First-principles data

PET-OMAD-S (machine-learned potential) gives BiAgS (P1) a volume of 25 Å³/atom.
r²SCAN predicts that CoGaF6 (R-3) (-1.5% axial strain in the [0001] direction) (remark: doubtful: the run may have ended in a false, metastable or unconverged electronic or spin state) has a calculated band gap of 0.0 eV.
PET-OMAD-S (machine-learned potential) gives Si5Se5S (Cm) a shear modulus (Hill average) of 29.63 GPa, a Young's modulus (Hill average) of 74.21 GPa, a Poisson's ratio (Hill average) of 0.252, a longitudinal speed of sound in a polycrystal of 4.519 km/s, a transverse speed of sound in a polycrystal of 2.601 km/s and an elastic Debye temperature of 319.2 K.
PET-OMAD-S (machine-learned potential) predicts that Zn6SSe2Te3 (Pmm2) (remark: without LO-TO splitting) has a highest zone-center phonon of 290 cm-1.
WC predicts that Co3Y (R-3m) (remark: doubtful: it includes the strain energy of another functional's geometry) has a formation energy of -0.2 eV/atom.
r²SCAN predicts that coesite (silicon(IV) oxide) (C2/c) has an onset of strong absorption (10 per μm) of 8.402 eV, a reflectance at 589 nm of 5.125 %, a refractive index at 589 nm of 1.585, an extinction coefficient at 589 nm of 0.000, a refractive index at 193 nm of 1.725 and an extinction coefficient at 193 nm of 0.000. When it is measured, the refractive index is 1.59 (coesite, at 589 nm, mean index).
rSCAN predicts that Sn2Cs4Cl4IBr3 (Amm2) has a calculated band gap of 1.8 eV.
mBJ predicts that Al5PAs3Sb (C2) (ordered, space group C2, 50% unlike pairs) has a calculated band gap of 1.9 eV.
r²SCAN gives Ni2V3GeSi4 (Amm2) a volume of 12 Å³/atom.
WC predicts that Ba4AsTe2Br (I4/mmm) has a formation energy of -1.7 eV/atom.
MEAM (force field) gives NiFe3Mn4 (I4/mmm) (remark: without LO-TO splitting) a highest zone-center phonon of 259 cm-1.
HSE06 gives GaTi3C (Pm-3m) (ε_biax = +1.5% in the (001) plane) a volume of 14 Å³/atom.